Calculated properties

At the level of a mean-field microkinetic model on RPBE//rev-vdW-DF2 (worse than guessing on published processes), AB-type thermal ALD of MoSi₂ on silicon-terminated hexagonal MoSi₂(101̄1) (A = MoI₄, B = SiH₃Cl) (doses: 10 Pa for 2 s then 100 Pa for 10 s, with 5 s purges) (remark: this model missed its lab check; growth from the precursor alone may be false; saturation is unsure, as dense layers rebuild the surface; unlimited, CVD-like growth from an endless supply of gas, off the film's composition) shows a net GPC (Mo, 200 °C) of 0.59 atoms/nm², a net GPC (Si, 200 °C) of 0.015 atoms/nm², a net GPC (Mo, 300 °C) of 23 atoms/nm², a net GPC (Si, 300 °C) of 0.043 atoms/nm², a net GPC (Mo, 400 °C) of 340 atoms/nm² and a net GPC (Si, 400 °C) of 2.3 atoms/nm².